Calculated properties

With r2SCAN, we obtain for strontium nickel fluoride (Sr2NiF6) (P-3m1) a Voigt–Reuss–Hill shear modulus of 41.81 GPa, a VRH-averaged elastic modulus E of 108.9 GPa, a C11 of 142.8 GPa, a C12 of 55.49 GPa, a C13 of 71.38 GPa and a C33 of 148.0 GPa.
Calculations on the Pd-Au compound PdAu8 (I4/mmm) with PET-MAD-S 1.6 (machine-learned potential) yield a Voigt–Reuss–Hill shear modulus of 24.74 GPa, a VRH-averaged elastic modulus E of 69.48 GPa, a C11 of 157.6 GPa, a C12 of 96.00 GPa, a C13 of 109.4 GPa and a C33 of 144.1 GPa.
With PET-OMAD-S (machine-learned potential), we obtain for Zn4SnPbTe8 (Amm2) a Voigt–Reuss–Hill shear modulus of 16.47 GPa, a VRH-averaged elastic modulus E of 42.53 GPa, a highest Gamma-point phonon wavenumber of the calculated cell of 185.1 cm-1, a ΔE_mix vs. I-42m Zn2PbTe4 and I-42m Zn2SnTe4 of -0.087 meV/atom, a polycrystalline Poisson's ratio ν (Hill average) of 0.291 and a polycrystalline longitudinal sound velocity of 3.006 km s⁻¹.
Calculations on yttrium indium selenide (YInSe2) (R3m) with PET-OMat-S (machine-learned potential) yield a Voigt–Reuss–Hill shear modulus of 18.10 GPa, a VRH-averaged elastic modulus E of 46.50 GPa, a polycrystalline Poisson's ratio ν (Hill average) of 0.284, a polycrystalline longitudinal sound velocity of 3.413 km s⁻¹, a S-wave velocity of the polycrystalline material of 1.873 km s⁻¹ and a Debye temperature derived from elastic moduli of 202.1 K.
Calculations on wolframite InNbO4 with r2SCAN yield a Voigt–Reuss–Hill shear modulus of 68.47 GPa, a VRH-averaged elastic modulus E of 182.6 GPa, a polycrystalline Poisson's ratio ν (Hill average) of 0.333, a polycrystalline longitudinal sound velocity of 6.641 km s⁻¹, a S-wave velocity of the polycrystalline material of 3.323 km s⁻¹ and a Debye temperature derived from elastic moduli of 483.0 K.
Calculations on ordered Sn4BiAs0.5P1.5 (Pm) with MACE-MPA-0 (machine-learned potential) (remark: doubtful: it relaxed to a cell whose proportions differ from the given one's by over 8%) yield a Voigt–Reuss–Hill shear modulus of 15.28 GPa, a VRH-averaged elastic modulus E of 40.99 GPa, a highest Gamma-point phonon wavenumber of the calculated cell of 225.2 cm-1, a ΔE_mix vs. R-3m Sn4BiP2 and R-3m Sn4BiAs2 of 2.529 meV/atom, a polycrystalline Poisson's ratio ν (Hill average) of 0.341 and a polycrystalline longitudinal sound velocity of 3.033 km s⁻¹.
With PET-OMAD-S (machine-learned potential), we obtain for ordered HfTa1.5Nb0.5WSi2 (Pm) a Voigt–Reuss–Hill shear modulus of 87.97 GPa, a VRH-averaged elastic modulus E of 227.8 GPa, a highest Gamma-point phonon wavenumber of the calculated cell of 396.5 cm-1, a ΔE_mix vs. Fmm2 HfTa2WSi2 and Fmm2 HfNb2WSi2 of -0.022 meV/atom, a polycrystalline Poisson's ratio ν (Hill average) of 0.295 and a polycrystalline longitudinal sound velocity of 4.863 km s⁻¹.
Calculations on BaZnSe2 (P42/m) with PET-OMat-S (machine-learned potential) yield a Voigt–Reuss–Hill shear modulus of 11.21 GPa, a VRH-averaged elastic modulus E of 28.98 GPa, a C11 of 36.88 GPa, a C12 of 11.39 GPa, a C13 of 17.65 GPa and a C33 of 45.50 GPa.